DFT results

Q: What does r²SCAN+rVV10 give for PdGaF7 [P-1]?
A: The formation energy per atom is -2.01 eV/atom.

Q: What does r²SCAN give for Hf2MnIr [Amm2]?
A: The formation energy per atom is -0.49 eV/atom.

Task: estimate the r²SCAN result for Ba2Sr4Al3Sb3O18 [P-3m1].
Answer: formation energy per atom -2.73 eV/atom

Q: What does r²SCAN give for HfNi14Si [P4/mmm]?
A: The formation energy per atom is -0.15 eV/atom.

Task: estimate the r²SCAN result for MgBe4N3 [P-3m1].
Answer: formation energy per atom -0.96 eV/atom

Q: What does r²SCAN give for Sc6Rh8Pb3 [P3m1]?
A: The formation energy per atom is -0.83 eV/atom.

Task: estimate the r²SCAN+rVV10 result for In4SbP3 [P-43m].
Answer: formation energy per atom -0.27 eV/atom

Task: estimate the r²SCAN+rVV10 result for β-cadmium indium selenide [I-4].
Answer: formation energy per atom -0.71 eV/atom

Task: estimate the HSE06 result for Sr7PbO8 [Fm-3m].
Answer: formation energy per atom -2.53 eV/atom

Task: estimate the r²SCANh result for Rb4La4Ta6ReSbO28 [Cm].
Answer: formation energy per atom -2.97 eV/atom

Task: estimate the r²SCAN result for Mg6Pt5Zn2 [Fd-3m] (no spin).
Answer: formation energy per atom -0.70 eV/atom

Q: What does r²SCAN give for Fe2TcIn [I4/mmm]?
A: The formation energy per atom is 0.03 eV/atom.

Q: What does r²SCAN give for TaNb2Ge2C2 [P6_3/mmc]?
A: The formation energy per atom is -0.45 eV/atom.

Task: estimate the r²SCAN+rVV10 result for CsBiTe2 [P6_3/mmc].
Answer: formation energy per atom -0.74 eV/atom

Q: What does HSE06+D3 give for CdAlSbTe [R3m]?
A: The formation energy per atom is -0.31 eV/atom.

Task: estimate the r²SCAN+U result for Li16Ni4SiO4(PO4)7 [P1].
Answer: formation energy per atom -2.42 eV/atom